Calculated properties

[r²SCAN] AlNiSi (F-43m, #216): phonon-limited resistivity at 300 K along the best direction in r2SCAN = 6.72 μΩ cm, ratio of the highest to the lowest resistivity by direction in r2SCAN = 1, phonon-limited resistivity at 77 K by Ziman's formula in r2SCAN = 0.57 μΩ cm, rise of the phonon-limited resistivity with temperature at 300 K in r2SCAN = 0.413 % per K, Drude lifetime of the electrons at 300 K in r2SCAN = 13.4 fs, plasma energy in r2SCAN = 7.36 eV